Calculated properties

formula, symmetry, functional, result
PuYNa₂O₄, "P2/m, #10", r²SCAN+U, average net Bader charge per Na atom 0.86 e; average net Bader charge per Y atom 2.15 e; average net Bader charge per Pu atom 1.97 e; average net Bader charge per O atom -1.46 e
InNiSc₃, "P6₃/mmc, #194", r2SCAN meta-GGA, average net Bader charge per Sc atom 1.34 e; average net Bader charge per Ni atom -1.76 e; average net Bader charge per In atom -2.26 e
NpPbRb₂Br₈, "P2/m, #10", r²SCAN+U, average net Bader charge per Rb atom 0.86 e; average net Bader charge per Pb atom 1.24 e; average net Bader charge per Np atom 2.19 e; average net Bader charge per Br atom -0.64 e
GeTaF₇, "P2₁, #4", r²SCAN+rVV10, average net Bader charge per Ge atom 1.62 e; average net Bader charge per Ta atom 3.27 e; average net Bader charge per F atom -0.70 e
Pu₂NpRb₃S₆, "C2/m, #12", r²SCAN+rVV10, average net Bader charge per Rb atom 0.80 e; average net Bader charge per Np atom 1.90 e; average net Bader charge per Pu atom 1.82 e; average net Bader charge per S atom -1.32 e
ZnGeP, "C2/m, #12", r2SCAN meta-GGA, average net Bader charge per Zn atom 0.50 e; average net Bader charge per Ge atom 0.03 e; average net Bader charge per P atom -0.53 e
Rb3Au2TlSb2, Pm, r²SCAN+rVV10, average net Bader charge per Rb atom 0.75 e; average net Bader charge per Au atom -0.68 e; average net Bader charge per Tl atom 0.22 e; average net Bader charge per Sb atom -0.55 e
Cu₄HfY, "P4/mmm, #123", r2SCAN meta-GGA, average net Bader charge per Y atom 1.52 e; average net Bader charge per Hf atom 1.49 e; average net Bader charge per Cu atom -0.75 e
Li3LuBr6, C2, r²SCAN+rVV10, average net Bader charge per Li atom 0.91 e; average net Bader charge per Lu atom 2.04 e; average net Bader charge per Br atom -0.80 e
AlK₈Sb₄, "Fd3̄m, #227", r²SCAN+rVV10, average net Bader charge per K atom 0.72 e; average net Bader charge per Al atom 1.43 e; average net Bader charge per Sb atom -1.81 e
Bi₂Ga₃, "R3̄c, #167", r²SCAN+rVV10, average net Bader charge per Ga atom 0.11 e; average net Bader charge per Bi atom -0.17 e
Ti₅Si₂Sb, "I4/mcm, #140", r2SCAN meta-GGA, average net Bader charge per Ti atom 1.08 e; average net Bader charge per Si atom -1.76 e; average net Bader charge per Sb atom -1.86 e
Sn₂Zn₂Sc, "Cmcm, #63", r2SCAN meta-GGA, average net Bader charge per Sc atom 1.43 e; average net Bader charge per Zn atom -0.12 e; average net Bader charge per Sn atom -0.60 e
SrLaIr4, F-43m, r2SCAN meta-GGA, average net Bader charge per Sr atom 1.31 e; average net Bader charge per La atom 1.54 e; average net Bader charge per Ir atom -0.71 e
Mg3RhCu2, P4/mmm, r2SCAN meta-GGA, average net Bader charge per Mg atom 1.56 e; average net Bader charge per Rh atom -1.91 e; average net Bader charge per Cu atom -1.39 e
ZnBa₂Cl₆, "P2₁/c, #14", r²SCAN+rVV10, average net Bader charge per Ba atom 1.62 e; average net Bader charge per Zn atom 1.21 e; average net Bader charge per Cl atom -0.74 e